First-principles data

| Formula | Case | Method | Remark | Result |
|---|---|---|---|---|
| tetragonal HfO2 in P42/nmc with non-compensating O vacancies at 4.69% of the O sites | stress-free, Hf32O61 cell | r2SCAN+rVV10 | the cell is held, and may deform if free | mean Z* of Hf 5.14 e; mean Z* of O -2.70 e |
| tetragonal HfO2 in P42/nmc with non-compensating O vacancies at 1.56% of the O sites | clamped to the polar phase's (001) plane at -2% biaxial strain, in its own lowest orientation, Hf32O63 cell | r2SCAN+rVV10 | - | mean Z* of Hf 5.23 e; mean Z* of O -2.66 e |
| tetragonal (P42/nmc) HfO2 with N on 6.25% of the anion sites and compensating vacancies on 3.12% of the O sites | stress-free, Hf32O58N4 cell | r2SCAN+rVV10 | the tetragonal cell is distorted, and is tetragonal only on average | mean Z* of Hf 5.18 e; mean Z* of O -2.64 e; mean Z* of N -3.19 e |
| tetragonal (P42/nmc) Hf0.5Zr0.5O2 | clamped to the polar phase's (001) plane at +1% biaxial strain, in its own lowest orientation, one quasi-random Hf16Zr16O64 cell | r2SCAN+rVV10 | - | mean Z* of Hf 5.29 e; mean Z* of Zr 5.36 e; mean Z* of O -2.66 e |
| polar orthorhombic (Pca21) HfO2 | (111) film at -2% biaxial strain | r2SCAN+rVV10 | - | mean Z* of Hf 5.21 e; mean Z* of O -2.60 e |
| polar orthorhombic (Pca21) Hf0.5Zr0.5O2 with S on 3.12% of the anion sites | stress-free, one quasi-random Hf16Zr16O62S2 cell | r2SCAN+rVV10 | - | mean Z* of Hf 5.23 e; mean Z* of Zr 5.35 e; mean Z* of O -2.67 e; mean Z* of S -1.94 e |
| tetragonal (P42/nmc) HfO2 with uncompensated vacancies on 3.12% of the O sites | clamped to the polar phase's (111) plane at -2% biaxial strain, in its own lowest orientation, Hf32O62 cell | r2SCAN+rVV10 | the tetragonal cell is distorted, and is tetragonal only on average | mean Z* of Hf 5.02 e; mean Z* of O -2.59 e |
| polar orthorhombic (Pca21) HfO2 with N on 1.56% of the anion sites and F on 1.56% of the anion sites | stress-free, Hf32O62NF cell | r2SCAN+rVV10 | - | mean Z* of Hf 5.18 e; mean Z* of O -2.60 e; mean Z* of N -3.13 e; mean Z* of F -1.61 e |